Simulation summary

| Crystal | Symmetry | Functional | Net magnetic moment [μB per atom] |
|---|---|---|---|
| Hf-Cr-Ga compound HfCrGa2 | Pnma | DFT-r2SCAN | 0.0 |
| Cr3FeRh4 | I4/mmm | DFT-r2SCAN | 0.0 |
| CsCuMn2I8 (cesium copper manganese iodide) | P-3 | r2SCAN+U+rVV10 | 0.7 |
| Ta2Co5ZnB2 | P4/mbm | DFT-r2SCAN | 0.0 |
| Li4NiMoO6 (lithium nickel molybdenum oxide) | C2 | r2SCAN+U | 0.2 |
| Ni-Ru-Ir compound NiRu4Ir7 | P-1 | DFT-r2SCAN | 0.0 |
| RhIrO4 (rhodium iridium oxide) | Cmmm | DFT-r2SCAN | 0.0 |
| Ta-Fe-Ru compound Ta2Fe3Ru | P6_3/mmc | DFT-r2SCAN | 0.0 |
| C12H8Cl2CoN4S2 | P-1 | r2SCAN+rVV10 | 0.0 |
| CaHf2F11 (calcium hafnium fluoride) | Ibam | DFT-r2SCAN | 0.1 |
| Hf-Co-Pt compound Hf5Co4Pt | P4/mmm | DFT-r2SCAN | 0.0 |
| ordered Hf0.5Ti0.5Au3 | C2/m | DFT-r2SCAN | 0.0 |
| LiY2IrO6 | P21/c | DFT-r2SCAN | 0.0 |
| Sr2ScZrO6 (strontium scandium zirconium oxide) | C2/m | DFT-r2SCAN | 0.1 |
| ZrV6P4 (zirconium vanadium phosphide) | P-6m2 | DFT-r2SCAN | 0.2 |
| Y-Sc-In compound Y4ScIn2 | R-3m | DFT-r2SCAN | 0.4 |
| Mg2MnN2 (magnesium manganese nitride) | C2/m | DFT-r2SCAN | 0.0 |
| Y-Cu-Ga compound Y4CuGa3 | P4/mmm | DFT-r2SCAN | 0.0 |
| Np4PuS10 (neptunium plutonium sulfide) | I4/m | DFT-r2SCAN | 1.1 |
| Ca3CuNi2(PO4)4 | C2/c | r2SCAN+U | 0.0 |
| Y2MnC4 (yttrium manganese carbide) | P-1 | DFT-r2SCAN | 0.0 |
| NaCu2O2 (sodium copper oxide) | Pnma | r2SCAN+U | 0.0 |
| Na3UI2Br6 | C2/m | r2SCAN+U | 0.1 |
| Ba2LaRhO6 (barium lanthanum rhodium oxide) | C2/m | DFT-r2SCAN | 0.2 |